{"formula": "a-InGaZnO4 (cooling rate 3 K/ps)", "case": "O atom (bonded to 1 In, 1 Ga and 2 Zn at 1.85 to 2.14 Å), quenched sample no. 3, free of defects", "xc": "r2SCAN with semicore states", "remark": "such values missed their lab check; a learned potential made the glass; the sign means little, as η is near 1", "¹⁷O QCC (C_Q) [MHz]": 2.27}
{"formula": "Ga5Mg2", "sg": "I4/mmm, no. 139", "case": "structure optimized with r2SCAN", "xc": "r2SCAN+SOC", "(ρ₀λ)_a, constant mean free path [×10⁻¹⁶ Ω m²]": 16.8, "(ρ₀λ)_c, constant mean free path [×10⁻¹⁶ Ω m²]": 30.1, "resistivity scaling figure of merit ρλ (constant-λ approximation, from orientation-averaged σ) [×10⁻¹⁶ Ω m²]": 19.7}
{"formula": "am-Ga2O3", "case": "Ga atom (bonded to 5 O; to 4 O without the defect; 3.81 Å from the defect) at an O vacancy holding one H (charge -1; as H on metal; the missing O was bonded to 3 Ga; nearest metals Ga at 1.7 Å, Ga at 1.9 Å, Ga at 2.3 Å, Ga at 3.4 Å and Ga at 3.6 Å)", "xc": "DFT-r2SCAN", "remark": "such values missed their lab check; a learned potential made the glass; metals trap two of the electrons, and in HSE06 such forms are almost never as stable as charge +1", "C_Q (e²qQ/h) of ⁷¹Ga [MHz]": 10.2, "quadrupole asymmetry parameter η": 0.50}
{"formula": "gas-phase reaction BMe2(NEt2) → BMe(NEt2) + Me", "xc": "a collision-limit estimate on PBE0-D3(BJ)", "remark": "not checked against measurements", "log10 of an upper bound on the high-pressure rate constant in s⁻¹ at 200 °C": -26.8, "log10 of an upper bound on the high-pressure rate constant in s⁻¹ at 300 °C": -18.8, "log10 of an upper bound on the high-pressure rate constant in s⁻¹ at 400 °C": -13.2}
{"formula": "gas-phase reaction of Al(CH3)3 with CH3CH(CH3)OH to form Al(CH3CH(CH3)O)(CH3)2 by proton transfer and CH4 elimination", "xc": "ωB97X-D3(BJ)", "entropy of activation at 298 K with respect to the free reactants (singlet channel, 1 bar standard state) [J/(mol K)]": -179.3, "zero-point energy correction to the activation enthalpy from separated reactants (singlet pathway) [kJ/mol]": -2.4}
{"formula": "reaction 31 NiCp2(g) + 6 Si2Cl6(g) + 49 H2(g) → Ni31Si12(s) + 62 CpH(g) + 36 HCl(g)", "xc": "optB88-vdW//rev-vdW-DF2", "remark": "this method missed its lab check, putting depositions too far uphill", "electronic energy of reaction [eV]": -19.40, "reaction free energy ΔG(T = 200 °C, p_i = 1 bar for each gas) [eV]": -27.92, "reaction free energy ΔG(T = 300 °C, p_i = 1 bar for each gas) [eV]": -30.55, "reaction free energy ΔG(T = 400 °C, p_i = 1 bar for each gas) [eV]": -32.90}
{"formula": "F/H-terminated AlN(10-10) (one F per surface Al, one H per surface N)", "case": "etch step *AlF + *N + HF(g) + H2O(g) → *AlF-F + *N-H + H2O(g) (HF splitting its H-F bond over AlF and N, with H2O as the proton's relay), 0.93 nm² supercell", "xc": "r2SCAN+rVV10", "E_HOMO − E_vac of the slab before reaction [eV]": -8.55, "vacuum-aligned LUMO level of the starting slab [eV]": -3.28, "highest occupied orbital energy ε_HOMO of the slab relative to E_vac (post-step, any volatile product removed) [eV]": -8.69, "lowest unoccupied energy level of the slab relative to vacuum after the reaction step and removal of any gaseous product [eV]": -3.44}
{"formula": "the reaction Ru(EtCp)2* + O* → Ru(cyclo[C(CH2CH2)CHCHCHCH])(EtCp)* + OH* on Ru(10-11)", "xc": "rev-vdW-DF2", "remark": "this method missed its lab check", "activation energy E_a (reference: reactants adsorbed separately) [eV]": 1.56}
{"formula": "amorphous In-Ga-Zn oxide (In:Ga:Zn = 2:1:1)", "case": "Zn atom (bonded to 4 O at 1.94 to 2.02 Å), defect-free, quenched sample 6", "xc": "DFT-r2SCAN", "remark": "such values missed their lab check; a learned potential made the glass", "⁶⁷Zn quadrupole coupling C_Q (eQV_zz/h) [MHz]": -15.3, "quadrupole asymmetry parameter η": 0.22}
{"formula": "baddeleyite (ZrO2)", "case": "substitutional Ru impurity at the Zr site, μ_tot(q = -3) = 1 μB, μ_tot(q = -4) = 0 μB, q = -3 in a metastable atomic configuration", "xc": "DD-r2SCAN", "remark": "one charge is never the lowest (negative U)", "generalized coordinate change ΔQ, charge states -3/-4 [amu^½ Å]": 7.85, "maximum displacement of any atom between the q = -3 and q = -4 geometries [Å]": 0.96}
{"formula": "polar orthorhombic (Pca21) Hf0.5Zr0.5O2 with Al on 6.25% of the cation sites and compensating vacancies on 1.56% of the O sites", "case": "(111) film at -1% biaxial strain, one quasi-random Hf15Zr15Al2O63 cell, uniform polarization reversal through the tetragonal structure", "xc": "DFT (LDA)", "remark": "not checked against measurements; the tetragonal structure is distorted", "energy barrier to polarisation reversal, ΔE_b [meV per formula unit]": 43.9, "end-point energy difference of the switching path (final minus initial) at fixed dopant arrangement [meV per formula unit]": 36.2, "½ΔP on switching, c-axis component [μC/cm²]": 47.3}
{"formula": "beta-Si3N4", "case": "Si-on-N antisite next to a N monovacancy, N sites with 3 Si ligands, mean bond length 1.73 Å, and 3 Si ligands, mean bond length 1.74 Å, net spin moment 1 μB when the charge is +1 and 0 μB when it is 0, metastable geometry at charge 0", "xc": "DFT-r2SCAN", "remark": "such values missed their lab check", "E_rel (q = +1, from the q = 0 geometry) [eV]": 0.87, "S (q = +1, from the q = 0 geometry)": 15, "ħΩ (charge +1, +1/0 configuration coordinate) [meV]": 49, "E_rel (q = 0, from the q = +1 geometry) [eV]": 0.92, "S (q = 0, from the q = +1 geometry)": 15, "ħΩ (charge 0, +1/0 configuration coordinate) [meV]": 53}